Q: What does r2SCAN give for cubic Li₂AuSn [F4̄3m]?
A: The avg. Bader vol. (Li) is 3.7 Å3, the avg. Bader vol. (Au) is 32.1 Å3 and the avg. Bader vol. (Sn) is 28.4 Å3.

Task: estimate the r2SCAN+rVV10 result for BaSrMnTe3 [Pnma].
Answer: avg. Bader vol. (Ba) 28.4 Å3, avg. Bader vol. (Sr) 21.2 Å3, avg. Bader vol. (Mn) 16.1 Å3 and avg. Bader vol. (Te) 47.2 Å3

Task: estimate the r2SCAN result for triclinic BaZr(IO₃)₆ [P1̄].
Answer: avg. Bader vol. (Ba) 24.1 Å3, avg. Bader vol. (Zr) 9.9 Å3, avg. Bader vol. (I) 17.6 Å3 and avg. Bader vol. (O) 16.2 Å3

Task: estimate the r2SCAN result for ScZr [Pnma].
Answer: avg. Bader vol. (Sc) 14.8 Å3 and avg. Bader vol. (Zr) 33.0 Å3